Calculated properties

At the r2SCAN level, AsSc2Se [P4/mmm, tetragonal] shows a plasma energy ħω_p of 4.63 eV, an rms band velocity at the Fermi level of 6.64 ×10⁵ m/s, an electrical resistivity times electron MFP of 15.5 ×10⁻¹⁶ Ω m², a lowest plasma frequency ωp of 4.57 eV, a maximum plasma frequency of 4.75 eV and an electrical resistivity times electron mean free path (ρ·λ) for transport along the best axis of 15.3 ×10⁻¹⁶ Ω m². According to r2SCAN+rVV10, C15H13F [Cc, monoclinic] has a slope of Eg versus pressure of -77.8 meV/GPa, a calculated band gap volume deformation potential of 0.87 eV, a calculated direct-gap volume deformation potential aV of 0.66 eV and a modulus of hydrostatic compression of 11.2 GPa. At the r2SCAN+U level, La3BiMn8O20 [Pm] shows an electron effective mass along b of 2.3 m_0 and an electron effective mass at 4° from [10−1] of 14 m_0. At the r2SCAN level, La3P5Zr [P6_3/mcm, hexagonal] shows an EFG tensor eigenvalue Vzz for La of 8.03 ×10²¹ V/m², an EFG asymmetry (La) of 0.57, an absolute value of eQV_zz/h at the lanthanum nucleus of 40.0 MHz, a highest nuclear quadrupole resonance frequency of lanthanum of 8.28 MHz, an EFG tensor eigenvalue Vzz for Zr of -4.00 ×10²¹ V/m² and an EFG asymmetry (Zr) of 0.00. According to r2SCAN, Pt2Ti4Zn5 [P2/m, monoclinic] has a plasma energy ħω_p of 2.76 eV, an rms band velocity at the Fermi level of 3.00 ×10⁵ m/s, an electrical resistivity times electron MFP of 20.6 ×10⁻¹⁶ Ω m², a lowest plasma frequency ωp of 2.12 eV, a maximum plasma frequency of 3.33 eV and an electrical resistivity times electron mean free path (ρ·λ) for transport along the best axis of 14.5 ×10⁻¹⁶ Ω m². At the r2SCAN level, Ca2PZn [Amm2, orthorhombic] shows a DOS at the Fermi level of 0.23 per eV per atom. According to r2SCAN, Eu2Li3N4Nb [C2/c, monoclinic] has a saturation magnetization of 1.19 T. According to r2SCAN, KN3O11U [C2/c, monoclinic] has a single-crystal elastic constant C46 of -2.5 GPa. According to r2SCAN, C2GaNb4 [R-3m, rhombohedral] has a bare Drude plasma energy of 4.42 eV, a ħω of the lowest plasmon of 18.87 eV, a percentage of solar radiation absorbed by an opaque slab of 44 %, a visible transmittance T_vis at a film thickness of 10 nm of 17 %, a bandwidth of hyperbolic dispersion of 0.00 eV and a mean interband ε″ (800–2500 nm) of 28. At the r2SCAN level, BaNi2Ga3 [Cmcm] shows a volume-normalized absorption cross section of a small nanosphere in water (400–700 nm) of 16 μm²/μm³ and a volume-normalized absorption cross section of a small nanosphere in water (700–1350 nm) of 6.5 μm²/μm³. At the r2SCAN level, Cu6FePd5 [Immm, orthorhombic] shows a mean Bader charge on iron atoms of 0.70 e, a mean Bader charge on palladium atoms of -0.34 e and a mean Bader charge on copper atoms of 0.16 e. According to r2SCAN, B2CaLaPd2Pt6 [P6/mmm, hexagonal] has a bare Drude plasma energy of 4.08 eV, an unscreened plasma energy (minimum over polarisation directions) of 3.67 eV, a ħω of the lowest plasmon of 20.96 eV, a plasmonic quality factor −ε1/ε2 at 633 nm of 0.17, a percentage of solar radiation absorbed by an opaque slab of 40 % and a visible transmittance T_vis at a film thickness of 10 nm of 27 %.